## melt-quenched amorphous InGaZnO₄ (quench rate 270 K/ps), O atom (neighbours Ga at 1.77 Å (which has 4 O), Ga at 1.86 Å (4 O), In at 2.10 Å (5 O); 3.3 Å from the defect) at an O vacancy (charge +2; the missing O was bonded to 1 In and 2 Ga; nearest metals Ga at 2.1 Å, In at 2.2 Å, Ga at 2.4 Å, Zn at 3.0 Å and Ga at 3.0 Å)
DFT-r2SCAN results
remark: not checked against measurements; a learned potential made the glass; includes a lasting rearrangement of the glass; without the cell's charged background, about 0.2 eV higher per unit of positive charge; with the core hole its sign may differ
initial-state O 1s binding-energy shift (relative to its element's mean in the defect-free film): 0.73 eV
initial-state O 1s binding-energy shift (relative to the same atom without the defect): 0.69 eV